## a-Sb-Se-Ge (34 at.% Se and 15 at.% Ge, balance Sb)
r2SCAN with HSE06's shift results
remark: a learned potential made the glass
n(1550 nm): 4.835

## a-SiAlCaON (26.2 at.% Si, 9.1 at.% Al, 2.7 at.% Ca, 48.3 at.% O and 13.6 at.% N)
r2SCAN+rVV10 results
remark: a learned potential made the glass
density ρ: 2.654 g/cm³
Young modulus: 108 GPa
average coordination number of the cations: 4.20
avg. bond length: 1.778 Å
formation energy relative to the pure elements: -2.58 eV/atom

## a-Se-Sb (5 at.% Sb, balance Se)
r²SCAN results
remark: a learned potential made the glass
static dielectric constant: 9.17

## a-SiYON (37.8 at.% Si, 2.8 at.% Y, 18.4 at.% O and 41 at.% N)
r2SCAN+rVV10 results
remark: a learned potential made the glass
density ρ: 3.037 g/cm³
Young modulus: 182 GPa
average coordination number of the cations: 4.15
avg. bond length: 1.784 Å
formation energy relative to the pure elements: -1.66 eV/atom

## a-SiZrON (33.4 at.% Si, 4.1 at.% Zr, 37.5 at.% O and 25 at.% N)
r²SCAN results
remark: a learned potential made the glass
static dielectric constant: 7.16

## a-C:H (11 at.% H, 3.221 g/cm3)
r2SCAN+rVV10 results
remark: a learned potential made the glass
Young modulus: 825 GPa
average number of nearest neighbors per atom: 3.86
avg. bond length: 1.519 Å
formation energy relative to the pure elements: 0.541 eV/atom
pressure (−Tr(σ)/3): 23 GPa

## a-Si0.229B0.257N0.514:H (30 at.% H, 2.708 g/cm3)
r²SCAN results
remark: a learned potential made the glass
static dielectric constant: 9.29

## a-SiLaON (24.1 at.% Si, 13.6 at.% La, 49.9 at.% O and 12.5 at.% N)
a learned potential results
density ρ: 4.125 g/cm³
number density: 70.31 atoms/nm³
average coordination number of the cations: 5.142

## amorphous Ti64Zr21Si15
r²SCAN results
remark: a learned potential made the glass
density ρ: 5.002 g/cm³
average number of nearest neighbors per atom: 11.9
avg. bond length: 2.930 Å
formation energy relative to the pure elements: -0.172 eV/atom

## a-SiMgON (37.7 at.% Si, 3.7 at.% Mg, 17.6 at.% O and 41 at.% N)
r²SCAN results
remark: a learned potential made the glass
static dielectric constant: 8.36

## a-HfScON (25.7 at.% Hf, 15.1 at.% Sc, 29.6 at.% O and 29.6 at.% N)
r²SCAN results
remark: a learned potential made the glass
static dielectric constant: 25.3

## amorphous Ti85Si10Nb5 oxide
r2SCAN with HSE06's shift results
remark: a learned potential made the glass
theoretical optical gap E_opt from Tauc extrapolation: 3.91 eV
n(633 nm): 2.341

## a-SiZrMgON (27.2 at.% Si, 8.3 at.% Zr, 2.3 at.% Mg, 39.8 at.% O and 22.4 at.% N)
r2SCAN+rVV10 results
remark: a learned potential made the glass
density ρ: 3.336 g/cm³
Young modulus: 124 GPa
average coordination number of the cations: 4.42
avg. bond length: 1.833 Å
formation energy relative to the pure elements: -2.35 eV/atom

## amorphous zirconium bismuth titanium oxide (Zr0.5Bi0.27Ti0.23O1.865)
r2SCAN+rVV10 results
remark: a learned potential made the glass
density ρ: 6.224 g/cm³
Young modulus: 104 GPa
average coordination number of the cations: 6.09
avg. bond length: 2.147 Å
formation energy relative to the pure elements: -3.02 eV/atom

## amorphous W50Ir30Pt20
r²SCAN results
remark: a learned potential made the glass
density ρ: 19.82 g/cm³
average number of nearest neighbors per atom: 11.8
avg. bond length: 2.794 Å
formation energy relative to the pure elements: 0.0495 eV/atom

## a-SiTe
r2SCAN with HSE06's shift results
remark: a learned potential made the glass; this method failed a lab check: Tauc gap, between like materials
theoretical optical gap E_opt from Tauc extrapolation: 1.00 eV

## amorphous titanium hafnium lanthanum tellurium oxide (Ti0.69Hf0.15La0.05Te0.11O1.975)
r2SCAN with HSE06's shift results
remark: a learned potential made the glass
theoretical optical gap E_opt from Tauc extrapolation: 3.88 eV
n(633 nm): 2.304

## a-HfLuON (31.8 at.% Hf, 5.6 at.% Lu, 43.8 at.% O and 18.8 at.% N)
r2SCAN+rVV10 results
remark: a learned potential made the glass
density ρ: 9.870 g/cm³
Young modulus: 160 GPa
average coordination number of the cations: 6.05
avg. bond length: 2.148 Å
formation energy relative to the pure elements: -3.11 eV/atom

## a-S-Se-Ge (35 at.% Se and 15 at.% Ge, balance S)
r2SCAN+rVV10 results
remark: a learned potential made the glass
density ρ: 3.087 g/cm³
Young modulus: 10.1 GPa
average number of nearest neighbors per atom: 2.30
avg. bond length: 2.246 Å
formation energy relative to the pure elements: -0.0582 eV/atom

## amorphous Ge12Sn5S45Te38
r2SCAN+rVV10 results
remark: a learned potential made the glass
density ρ: 4.203 g/cm³
Young modulus: 18.2 GPa
average number of nearest neighbors per atom: 2.44
avg. bond length: 2.454 Å
formation energy relative to the pure elements: -0.0892 eV/atom

## a-Te-Se-Ge-S (25 at.% Se, 20 at.% Ge and 5 at.% S, balance Te)
r2SCAN with HSE06's shift results
remark: a learned potential made the glass; this method failed a lab check: Tauc gap, between like materials
theoretical optical gap E_opt from Tauc extrapolation: 0.953 eV

## amorphous Sb41S40Te19
r2SCAN+rVV10 results
remark: a learned potential made the glass
density ρ: 4.790 g/cm³
Young modulus: 20.2 GPa
average number of nearest neighbors per atom: 2.54
avg. bond length: 2.638 Å
formation energy relative to the pure elements: -0.136 eV/atom

## amorphous Si71B13Al8Y8 oxide
r2SCAN+rVV10 results
remark: a learned potential made the glass
density ρ: 2.458 g/cm³
Young modulus: 64.8 GPa
average coordination number of the cations: 4.00
avg. bond length: 1.682 Å
formation energy relative to the pure elements: -2.99 eV/atom

## amorphous Ge14Se58S28
r2SCAN+rVV10 results
remark: a learned potential made the glass
density ρ: 3.621 g/cm³
Young modulus: 11.7 GPa
average number of nearest neighbors per atom: 2.28
avg. bond length: 2.299 Å
formation energy relative to the pure elements: -0.0425 eV/atom

## amorphous zinc silicon indium oxide (Zn0.64Si0.3In0.06O1.33)
r2SCAN with HSE06's shift results
remark: a learned potential made the glass
n(633 nm): 1.799

## a-S-As-Si-Ge (27 at.% As, 20 at.% Si and 7 at.% Ge, balance S)
r2SCAN+D3 results
remark: a learned potential made the glass
energy of formation (E_form): -0.329 eV/atom

## amorphous Fe-B-Co-C alloy (10 at.% B, 10 at.% Co and 5 at.% C, balance Fe)
r²SCAN results
remark: a learned potential made the glass
density ρ: 7.539 g/cm³
average number of nearest neighbors per atom: 12.2
avg. bond length: 2.500 Å
formation energy relative to the pure elements: 0.0958 eV/atom

## amorphous Hf54Ti22Ta13Zr11 oxide
r²SCAN results
remark: a learned potential made the glass
static dielectric constant: 20.9

## amorphous Zr64Ge36 oxide
r2SCAN with HSE06's shift results
remark: a learned potential made the glass
theoretical optical gap E_opt from Tauc extrapolation: 5.32 eV
n(633 nm): 2.015

## amorphous zirconium titanium lanthanum oxide (Zr0.51Ti0.32La0.17O1.915)
r²SCAN results
remark: a learned potential made the glass
static dielectric constant: 25.1

## a-Se-Ge-Te-P (20 at.% Ge, 18 at.% Te and 10 at.% P, balance Se)
r2SCAN with HSE06's shift results
remark: a learned potential made the glass; this method failed a lab check: Tauc gap, between like materials
theoretical optical gap E_opt from Tauc extrapolation: 1.23 eV

## a-Te-As-Se (18 at.% As and 13 at.% Se, balance Te)
r2SCAN+rVV10 results
remark: a learned potential made the glass
density ρ: 5.440 g/cm³
Young modulus: 17.8 GPa
average number of nearest neighbors per atom: 2.33
avg. bond length: 2.706 Å
formation energy relative to the pure elements: 0.0949 eV/atom